DFT results

NiIrCo2 [F222, #22]
functional: PET-OMat-S (machine-learned potential)
highest zone-center phonon frequency of the computed cell: 249.7 cm⁻¹
enthalpy of mixing ΔH_mix from the I41/amd end members IrCo and NiCo: 27.78 meV atom⁻¹

PbZn3TeSeS2 [Pm, #6]
functional: DFT-HSE06
highest zone-center phonon frequency of the computed cell: 304.4 cm⁻¹
enthalpy of mixing ΔH_mix from the Pm end members PbZn3TeSe3 and PbZn3TeS3: 14.28 meV atom⁻¹

Y2HfP3 [I4/mmm, #139]
functional: PET-OMat-S (machine-learned potential)
highest zone-center phonon frequency of the computed cell: 329.9 cm⁻¹

cubic antiperovskite Ca3PbO
functional: DFT (LDA)
highest zone-center phonon frequency of the computed cell: 359.0 cm⁻¹

TiSn3O8 [Immm]
functional: DFT-HSE06
highest zone-center phonon frequency of the computed cell: 786.3 cm⁻¹
enthalpy of mixing ΔH_mix from the P42/mnm end members SnO2 and TiO2: 24.54 meV atom⁻¹

KCuAgBiCl6 [R3, #146]
functional: DFT-r2SCAN
highest zone-center phonon frequency of the computed cell: 265.2 cm⁻¹

Cu2InBTe2Se2 [P1, #1]
functional: DFT-HSE06
highest zone-center phonon frequency of the computed cell: 545.2 cm⁻¹
enthalpy of mixing ΔH_mix from the I-4 end members Cu2InBSe4 and Cu2InBTe4: 14.25 meV atom⁻¹

Cd4Al2AsPN8 [Pm]
functional: DFT-r2SCAN
highest zone-center phonon frequency of the computed cell: 937.8 cm⁻¹
enthalpy of mixing ΔH_mix from the Pmn21 end members Cd2AlPN4 and Cd2AlAsN4: 4.542 meV atom⁻¹

CaZnOS [P63mc]
functional: DFT-r2SCAN
highest zone-center phonon frequency of the computed cell: 620.2 cm⁻¹

La2TeSeCl2 [Pmm2]
functional: DFT (LDA)
highest zone-center phonon frequency of the computed cell: 217.3 cm⁻¹

In3GaNP2As [Pm, #6]
functional: PET-OMAD-S (machine-learned potential)
highest zone-center phonon frequency of the computed cell: 524.2 cm⁻¹
enthalpy of mixing ΔH_mix from the Pmm2 end members In4NP2As and Ga4NP2As: -0.529 meV atom⁻¹

GeSe [Pmmn, #59]
functional: DFT (LDA)
remark: doubtful
highest zone-center phonon frequency of the computed cell: 113.4 cm⁻¹